Calculated properties

As$_4$Ca$_3$Rh$_2$ in C2/m, No. 12 / DFT (r2SCAN) / plasma frequency 2.51 eV / root mean square (RMS) electron velocity on the Fermi surface 3.93 ×10⁵ m/s / ρλ 32.6 ×10⁻¹⁶ Ω m² / minimum plasma energy ħω_p 0.91 eV / largest principal value of ω$_p$ 3.41 eV / product of bulk resistivity and mean free path (ρ$_{0λ}$) along the optimal axis 17.1 ×10⁻¹⁶ Ω m²
AuBaBi$_2$Pd in P2$_1$/m, No. 11 / r²SCAN+rVV10 / electronic density of states N(E$_F$) with SO coupling 0.38 per eV per atom
Ca2ZnGe2O7 in P-421m / GW (G0W0 from r²SCAN) / theoretical lowest direct bandgap 5.97 eV / QP weight at the VBM 0.79 / Z factor at the conduction band edge 0.85 / bandgap calculated with spin–orbit coupling (SOC) 5.97 eV / theoretical SOC-corrected minimum direct gap 5.97 eV
GeRb$_4$Se$_6$Sn in P1, No. 1, Sn-119 Mossbauer data / r²SCAN+rVV10 / isomer shift (IS) at the Sn site relative to CaSnO$_3$ or SnO$_2$ 1.49 mm/s / quadrupole splitting ΔE$_Q$ of Sn 1.14 mm/s / V$_{zz}$(Sn) -12.1 ×10²¹ V/m² / Sn quadrupolar asymmetry parameter η$_Q$ 0.92